Q: What does WC give for CuTiZrS₄ [Imma, No. 74]?
A: The DOS within ~0.4 eV of EF is 0.467 states/eV per atom.

Q: What does r2SCAN+rVV10 give for the (100) surface of LaNiSiN [P4/nmm] (5.7 Å film)?
A: The surface formation energy is 1.87 J/m^2.